First-principles data

Q: What does DFT-r2SCAN give for Ga2Al4CrV4SiO24 (space group P1)?
A: The V/N is 11.8 A^3/atom.

Task: estimate the DFT-r2SCAN result for CoGa$_{5}$(BO$_{3}$)$_{6}$ (space group P$\bar{3}$, no. 147).
Answer: V/N 8.4 A^3/atom

Q: What does DFT-r2SCAN give for Sr$_{2}$P$_{7}$Br (space group P2$_{1}$3, no. 198)?
A: The V/N is 24.2 A^3/atom.

Task: estimate the DFT-r2SCAN result for Nd$_{3}$Ni$_{2}$In$_{2}$Sn$_{5}$ (space group Cmmm, no. 65).
Answer: V/N 23.9 A^3/atom

Task: estimate the DFT-PBEsol result for TlBi12O20 (space group I23).
Answer: V/N 15.9 A^3/atom

Q: What does HSEsol give for Mg$_{8}$Mo$_{16}$O$_{55}$Te (space group P1, no. 1)?
A: The V/N is 15.8 A^3/atom.

Q: What does DFT-PBEsol give for Ir$_{4}$BeB$_{2}$P (space group I4/mcm, no. 140)?
A: The V/N is 11.2 A^3/atom.

Task: estimate the r²SCAN+rVV10 result for RbPb$_{4}$(AsO$_{4}$)$_{3}$ (space group P6$_{3}$, no. 173).
Answer: V/N 16.4 A^3/atom

Task: estimate the DFT-r2SCAN result for Ba$_{5}$Ru$_{4}$O$_{15}$ (space group R$\bar{3}$m, no. 166).
Answer: V/N 13.9 A^3/atom

Q: What does DFT-r2SCAN give for AgZn$_{2}$IrO$_{4}$ (space group P$\bar{3}$m1, no. 164)?
A: The V/N is 12.6 A^3/atom.

Q: What does DFT-r2SCAN give for Y$_{3}$GaN$_{2}$ (space group P6$_{3}$/mmc, no. 194)?
A: The V/N is 18.0 A^3/atom.

Q: What does DFT-r2SCAN give for HgBeF$_{4}$ (space group Cmcm, no. 63)?
A: The V/N is 13.1 A^3/atom.

Q: What does DFT-HSE06 give for AgPN$_{2}$ (space group I$\bar{4}$2d, no. 122)?
A: The V/N is 11.0 A^3/atom.

Q: What does r²SCAN+rVV10 give for Pr$_{9}$In$_{2}$As$_{8}$ (space group R$\bar{3}$m, no. 166)?
A: The V/N is 28.1 A^3/atom.

Q: What does DFT-r2SCAN give for Ti$_{2}$Si (space group P$\bar{6}$2m, no. 189)?
A: The V/N is 15.7 A^3/atom.

Q: What does DFT-r2SCAN give for Ge3Ir2Te3 (space group R-3)?
A: The V/N is 22.9 A^3/atom.

Q: What does DFT-r2SCAN give for TiNbNi$_{6}$ (space group Pmm2, no. 25)?
A: The V/N is 11.7 A^3/atom.

Task: estimate the DFT-r2SCAN result for PbAs$_{2}$O$_{6}$ (space group P6$_{3}$/mcm, no. 193).
Answer: V/N 12.7 A^3/atom

Task: estimate the r²SCAN+rVV10 result for CsLiCN$_{2}$ (space group P4/nmm, no. 129).
Answer: V/N 17.6 A^3/atom

Q: What does DFT-r2SCAN give for LiTiTa2N4 (space group P-3m1)?
A: The V/N is 10.2 A^3/atom.

Task: estimate the r²SCAN+U result for Ni$_{2}$Mn$_{5}$O$_{12}$ (space group P2/m, no. 10).
Answer: V/N 10.8 A^3/atom

Task: estimate the r²SCAN+rVV10 result for KLa$_{4}$Ti$_{12}$Bi$_{18}$ (space group Fmm2, no. 42).
Answer: V/N 26.4 A^3/atom

Task: estimate the DFT-r2SCAN result for LiLu$_{2}$I$_{3}$ (space group I4/mmm, no. 139).
Answer: V/N 31.3 A^3/atom

Task: estimate the HSE06+D3 result for BaCuZnPTe (space group Pnma, no. 62).
Answer: V/N 22.3 A^3/atom